Simulation summary

According to BEEF-vdW, Cu2CdSnSeSTe2 in Cm has an average DOS within approximately ±0.4 eV of the Fermi level of 0.194 states/eV per atom and a Cu2CdSnSe2Te2–Cu2CdSnS2Te2 mixing energy (Fmm2 endmembers as reference) of -2.059 meV/atom.

According to TPSS, Cu2HgGeTe2SSe in Cm has an average DOS within approximately ±0.4 eV of the Fermi level of 0.172 states/eV per atom.